Relaxed structures from a DFT study of Mn at the Σ3 (112)[1-10] symmetric tilt grain boundary in fcc Cu

They can include metastable forms and reference structures, such as a clean host or a free molecule. Learned potentials proposed many of the starting structures, and made any amorphous part.

A bicrystal and its third vector (Cu231Mn, net moment 4.5 μB), relaxed in r2SCAN:
232
Lattice="5.0567 6.1932 -0.0001 -5.0567 6.1932 -0.0001 0 -0.0004 42.5364" pbc="T T T"
Cu -0.006 0.104 0.92
Cu -1.27 4.192 0.868
Cu 1.258 4.193 0.868
Cu -2.535 6.297 0.92
Cu -0.006 6.297 0.92
Cu 2.522 6.297 0.92
Cu -1.27 10.386 0.868
Cu 1.258 10.386 0.868
Cu -0.006 2.366 2.023
Cu -2.535 8.559 2.022
Cu -0.006 8.559 2.023
Cu 2.522 8.559 2.023
Cu -3.799 6.61 2.954
Cu -1.27 6.61 2.954
Cu 1.258 6.61 2.954
Cu 3.786 6.61 2.954
Cu -2.535 4.523 3.244
Cu -0.006 4.523 3.244
Cu 2.522 4.523 3.244
Cu -0.006 10.716 3.244
Cu -1.27 2.552 4.21
Cu 1.258 2.552 4.21
Cu -1.271 8.746 4.21
Cu 1.258 8.746 4.21
Cu -0.006 0.494 5.027
Cu -2.535 6.688 5.027
Cu -0.006 6.688 5.027
Cu 2.522 6.688 5.027
Cu -1.271 4.623 5.561
Cu 1.258 4.622 5.561
Cu -1.27 10.816 5.561
Cu 1.258 10.816 5.561
Cu -0.006 2.583 6.395
Cu -2.535 8.776 6.396
Cu -0.006 8.776 6.396
Cu 2.522 8.776 6.396
Cu -3.799 6.702 7.155
Cu -1.27 6.702 7.155
Cu 1.258 6.702 7.155
Cu 3.786 6.702 7.155
Cu -2.535 4.639 7.804
Cu -0.006 4.639 7.804
Cu 2.522 4.639 7.804
Cu -0.006 10.832 7.804
Cu -1.27 2.582 8.58
Cu 1.258 2.582 8.581
Cu -1.27 8.775 8.581
Cu 1.257 8.775 8.58
Cu -0.006 0.511 9.318
Cu -2.535 6.705 9.318
Cu -0.006 6.704 9.318
Cu 2.522 6.705 9.318
Cu -1.27 4.642 10.013
Cu 1.258 4.642 10.013
Cu 3.786 4.642 10.013
Cu 1.258 10.835 10.013
Cu -0.006 2.579 10.767
Cu -2.535 8.773 10.767
Cu -0.006 8.773 10.767
Cu 2.522 8.773 10.764
Cu -3.799 6.707 11.496
Cu -1.27 6.707 11.496
Cu 1.258 6.707 11.497
Cu 3.786 6.707 11.497
Cu -2.535 4.642 12.205
Cu -0.005 4.641 12.207
Cu 2.522 4.641 12.207
Cu -0.007 10.835 12.207
Cu -1.272 2.578 12.957
Cu 1.258 2.578 12.96
Cu -1.27 8.771 12.96
Cu 1.26 8.771 12.957
Cu -0.007 0.513 13.679
Cu -2.535 6.707 13.677
Cu -0.005 6.706 13.679
Cu 2.522 6.705 13.68
Cu -1.271 4.64 14.389
Cu 1.259 4.64 14.395
Cu 3.786 4.64 14.396
Cu 1.259 10.834 14.389
Cu -0.01 2.577 15.156
Cu -2.534 8.769 15.16
Cu -0.002 8.77 15.156
Cu 2.522 8.765 15.159
Cu -3.798 6.71 15.856
Cu -1.271 6.71 15.856
Cu 1.257 6.709 15.863
Cu 3.787 6.709 15.863
Cu -2.534 4.632 16.56
Cu -0.011 4.642 16.567
Cu 2.522 4.641 16.576
Cu -0.001 10.835 16.567
Cu -1.274 2.573 17.385
Cu 1.252 2.58 17.372
Cu -1.264 8.774 17.372
Cu 1.262 8.766 17.385
Cu 0 0.533 18.029
Cu -2.534 6.697 18.023
Cu -0.012 6.726 18.029
Cu 2.522 6.717 18.032
Cu -1.276 4.618 18.731
Cu 1.241 4.645 18.734
Cu -1.254 10.838 18.734
Cu 1.264 10.811 18.731
Cu -0.034 2.601 19.707
Mn -2.534 8.768 19.728
Cu 0.022 8.794 19.707
Cu 2.522 8.792 19.701
Cu -3.826 6.62 20.159
Cu -1.242 6.62 20.159
Cu 1.265 6.669 20.162
Cu 3.78 6.669 20.162
Cu -1.276 4.295 21.14
Cu 1.239 4.325 21.143
Cu -1.25 10.518 21.143
Cu 1.265 10.488 21.14
Cu -1.274 2.08 22.159
Cu 1.251 2.085 22.155
Cu -2.534 6.176 22.192
Cu -0.007 6.177 22.21
Cu 2.523 6.172 22.203
Cu -1.262 8.278 22.154
Cu 1.262 8.273 22.159
Cu -0.004 12.371 22.21
Cu -2.534 3.916 23.308
Cu -0.011 3.914 23.309
Cu 2.523 3.911 23.298
Cu -0.001 10.107 23.309
Cu -3.796 5.868 24.237
Cu -1.272 5.868 24.237
Cu 1.259 5.865 24.237
Cu 3.787 5.865 24.237
Cu -0.007 1.759 24.536
Cu -2.534 7.954 24.533
Cu -0.005 7.953 24.536
Cu 2.523 7.953 24.534
Cu -1.27 3.733 25.497
Cu 1.259 3.732 25.493
Cu -1.271 9.926 25.493
Cu 1.259 9.927 25.497
Cu -2.534 5.791 26.312
Cu -0.006 5.792 26.311
Cu 2.523 5.792 26.311
Cu -0.006 11.985 26.311
Cu -1.27 1.663 26.85
Cu 1.259 1.663 26.849
Cu -1.27 7.857 26.849
Cu 1.259 7.857 26.85
Cu -2.534 3.703 27.683
Cu -0.005 3.704 27.681
Cu 2.523 3.703 27.681
Cu -0.006 9.897 27.681
Cu -3.798 5.778 28.44
Cu -1.27 5.778 28.44
Cu 1.259 5.778 28.439
Cu 3.787 5.778 28.439
Cu -0.006 1.648 29.09
Cu -2.534 7.841 29.091
Cu -0.006 7.841 29.09
Cu 2.523 7.841 29.092
Cu -1.27 3.705 29.867
Cu 1.258 3.705 29.866
Cu -1.27 9.898 29.866
Cu 1.258 9.898 29.867
Cu -2.534 5.775 30.604
Cu -0.006 5.775 30.603
Cu 2.523 5.775 30.603
Cu -0.006 11.969 30.603
Cu -1.27 1.645 31.3
Cu 1.258 1.645 31.299
Cu -1.27 7.838 31.299
Cu 1.258 7.838 31.3
Cu -2.534 3.707 32.053
Cu -0.006 3.707 32.053
Cu 2.523 3.707 32.053
Cu -0.006 9.9 32.053
Cu -3.799 5.773 32.781
Cu -1.27 5.773 32.781
Cu 1.258 5.773 32.781
Cu 3.787 5.773 32.781
Cu -0.006 1.645 33.492
Cu -2.534 7.838 33.491
Cu -0.006 7.838 33.492
Cu 2.523 7.838 33.492
Cu -1.27 3.708 34.245
Cu 1.258 3.708 34.246
Cu -1.27 9.901 34.246
Cu 1.258 9.901 34.245
Cu -2.534 5.772 34.962
Cu -0.006 5.772 34.963
Cu 2.523 5.772 34.963
Cu -0.006 11.966 34.963
Cu -1.27 1.646 35.676
Cu 1.258 1.646 35.675
Cu -1.27 7.839 35.675
Cu 1.258 7.839 35.676
Cu -2.534 3.71 36.449
Cu -0.006 3.71 36.449
Cu 2.523 3.71 36.449
Cu -0.006 9.903 36.449
Cu -3.798 5.769 37.14
Cu -1.27 5.769 37.14
Cu 1.258 5.769 37.14
Cu 3.787 5.769 37.14
Cu -0.006 1.647 37.849
Cu -2.534 7.841 37.849
Cu -0.006 7.841 37.849
Cu 2.522 7.84 37.849
Cu -1.27 3.709 38.674
Cu 1.258 3.709 38.674
Cu -1.27 9.902 38.675
Cu 1.258 9.902 38.674
Cu -2.534 5.761 39.302
Cu -0.006 5.761 39.302
Cu 2.522 5.761 39.302
Cu -0.006 11.954 39.302
Cu -1.27 1.647 40.009
Cu 1.258 1.647 40.009
Cu -1.27 7.841 40.009
Cu 1.258 7.841 40.009
Cu -2.534 3.672 40.978
Cu -0.006 3.672 40.978
Cu 2.522 3.672 40.978
Cu -0.006 9.865 40.978
Cu -3.799 5.8 41.421
Cu -1.27 5.8 41.421
Cu 1.258 5.8 41.421
Cu 3.786 5.8 41.421
Cu -1.271 1.967 42.397
Cu 1.258 1.967 42.397
Cu -1.27 8.16 42.397
Cu 1.258 8.16 42.397

A bicrystal and its third vector (Cu115Mn, net moment 4.4 μB), relaxed in r2SCAN:
116
Lattice="5.0567 0 0 2.5284 6.1932 0.0013 0.0001 0.0087 42.5365" pbc="T T T"
Cu 2.527 0.037 0.927
Cu 5.056 0.038 0.927
Cu 3.792 4.127 0.863
Cu 6.32 4.127 0.863
Cu 2.527 2.307 2.021
Cu 5.056 2.307 2.02
Cu 1.263 0.366 2.958
Cu 3.792 0.366 2.958
Cu 2.527 4.472 3.229
Cu 5.056 4.472 3.23
Cu 1.263 2.51 4.204
Cu 3.792 2.51 4.204
Cu 2.527 0.46 5.028
Cu 5.056 0.46 5.027
Cu 3.791 4.588 5.547
Cu 6.32 4.588 5.547
Cu 2.527 2.553 6.389
Cu 5.056 2.553 6.39
Cu 1.263 0.481 7.151
Cu 3.792 0.481 7.151
Cu 2.527 4.613 7.793
Cu 5.056 4.612 7.792
Cu 1.263 2.558 8.574
Cu 3.791 2.558 8.574
Cu 2.527 0.49 9.311
Cu 5.056 0.49 9.313
Cu 3.792 4.622 10.004
Cu 6.32 4.622 10.004
Cu 2.527 2.562 10.76
Cu 5.056 2.562 10.759
Cu 1.264 0.498 11.489
Cu 3.791 0.498 11.489
Cu 2.527 4.628 12.198
Cu 5.056 4.628 12.199
Cu 1.262 2.567 12.95
Cu 3.793 2.567 12.95
Cu 2.527 0.502 13.671
Cu 5.056 0.503 13.671
Cu 3.793 4.633 14.386
Cu 6.319 4.633 14.386
Cu 2.527 2.568 15.141
Cu 5.056 2.571 15.153
Cu 1.265 0.512 15.853
Cu 3.79 0.512 15.853
Cu 2.527 4.636 16.553
Cu 5.056 4.639 16.57
Cu 1.27 2.577 17.362
Cu 3.785 2.577 17.362
Cu 2.527 0.528 18.032
Cu 5.056 0.516 18.016
Cu 3.781 4.629 18.731
Cu 6.33 4.629 18.731
Cu 2.527 2.593 19.716
Mn 5.056 2.571 19.73
Cu 1.279 0.428 20.166
Cu 3.775 0.428 20.166
Cu 3.781 4.313 21.156
Cu 6.331 4.313 21.156
Cu 1.272 2.08 22.172
Cu 3.783 2.08 22.172
Cu 2.528 6.189 22.216
Cu 5.056 6.169 22.219
Cu 2.528 3.917 23.322
Cu 5.056 3.907 23.313
Cu 3.792 5.863 24.248
Cu 6.32 5.863 24.248
Cu 2.528 1.755 24.548
Cu 5.056 1.756 24.545
Cu 3.793 3.726 25.505
Cu 6.319 3.726 25.505
Cu 2.528 5.782 26.322
Cu 5.056 5.779 26.322
Cu 1.263 1.652 26.857
Cu 3.792 1.652 26.857
Cu 2.528 3.689 27.69
Cu 5.056 3.688 27.691
Cu 3.792 5.76 28.449
Cu 6.32 5.76 28.449
Cu 2.528 1.629 29.097
Cu 5.056 1.628 29.098
Cu 3.792 3.684 29.875
Cu 6.32 3.684 29.875
Cu 2.528 5.751 30.612
Cu 5.056 5.752 30.611
Cu 1.264 1.62 31.306
Cu 3.792 1.62 31.306
Cu 2.528 3.68 32.061
Cu 5.056 3.68 32.061
Cu 3.792 5.743 32.789
Cu 6.32 5.743 32.789
Cu 2.528 1.613 33.499
Cu 5.056 1.613 33.498
Cu 3.792 3.674 34.254
Cu 6.32 3.674 34.254
Cu 2.528 5.736 34.97
Cu 5.056 5.736 34.97
Cu 1.263 1.607 35.682
Cu 3.792 1.607 35.682
Cu 2.528 3.669 36.458
Cu 5.056 3.669 36.458
Cu 3.792 5.727 37.147
Cu 6.32 5.727 37.147
Cu 2.528 1.603 37.854
Cu 5.056 1.603 37.855
Cu 3.792 3.663 38.682
Cu 6.32 3.663 38.682
Cu 2.528 5.715 39.307
Cu 5.056 5.714 39.308
Cu 1.263 1.6 40.013
Cu 3.792 1.6 40.013
Cu 2.528 3.624 40.983
Cu 5.056 3.624 40.984
Cu 3.792 5.754 41.425
Cu 6.32 5.754 41.425
Cu 1.264 1.917 42.4
Cu 3.792 1.917 42.4

A bicrystal and its third vector (Cu57Mn, net moment 4.2 μB), relaxed in r2SCAN:
58
Lattice="2.5284 0 0 0 6.1932 -0.0026 0.0001 -0.0181 42.5703" pbc="T T T"
Cu 2.527 0.04 0.927
Cu 1.263 4.13 0.856
Cu 2.527 2.312 2.017
Cu 1.263 0.374 2.958
Cu 2.527 4.48 3.221
Cu 1.263 2.521 4.2
Cu 2.527 0.473 5.026
Cu 1.263 4.6 5.541
Cu 2.527 2.566 6.386
Cu 1.263 0.493 7.149
Cu 2.527 4.625 7.788
Cu 1.263 2.57 8.571
Cu 2.527 0.501 9.309
Cu 1.263 4.634 10.001
Cu 2.527 2.573 10.755
Cu 1.263 0.509 11.487
Cu 2.527 4.639 12.197
Cu 1.263 2.577 12.944
Cu 2.527 0.512 13.67
Cu 1.263 4.643 14.387
Cu 2.527 2.578 15.136
Cu 1.263 0.523 15.855
Cu 2.527 4.648 16.562
Cu 1.263 2.589 17.346
Cu 2.527 0.532 18.035
Cu 1.263 4.636 18.737
Mn 2.527 2.573 19.744
Cu 1.263 0.395 20.195
Cu 1.263 4.317 21.195
Cu 1.263 2.074 22.19
Cu 2.527 6.179 22.265
Cu 2.527 3.895 23.349
Cu 1.263 5.835 24.292
Cu 2.527 1.729 24.563
Cu 1.263 3.688 25.535
Cu 2.527 5.736 26.362
Cu 1.263 1.608 26.88
Cu 2.527 3.64 27.721
Cu 1.263 5.712 28.484
Cu 2.527 1.581 29.125
Cu 1.263 3.635 29.907
Cu 2.527 5.703 30.644
Cu 1.263 1.571 31.336
Cu 2.527 3.63 32.093
Cu 1.263 5.694 32.82
Cu 2.527 1.564 33.529
Cu 1.263 3.624 34.285
Cu 2.527 5.686 35.001
Cu 1.263 1.557 35.713
Cu 2.527 3.619 36.489
Cu 1.263 5.677 37.178
Cu 2.527 1.552 37.886
Cu 1.263 3.612 38.712
Cu 2.527 5.664 39.339
Cu 1.263 1.549 40.044
Cu 2.527 3.573 41.014
Cu 1.263 5.704 41.457
Cu 1.263 1.865 42.43
